First-principles data

## the transition state of the gas-phase reaction HfI4 + Si(NH2)4 → Hf(NH2)I3 + SiI(NH2)3, singlet path; second reactant: a molecular model of an amino group; surface modeled: silicon nitride
ωB97X-D3(BJ) results
remark: another of the model's groups binds in the highest saddle, which may lie too low
I–H Mayer bond order (longer extra bond linking the reactants): 0.17
net charge of the first reactant fragment from Hirshfeld population analysis: -0.38 e